Crystal; Space group; System; Theory; Average volume per atom [Å3/atom]
Na₃AlCSe; Ima2, no. 46; (001) biaxial strain, ε = -2%; MACE-MPA-0 (machine-learned potential); 19.9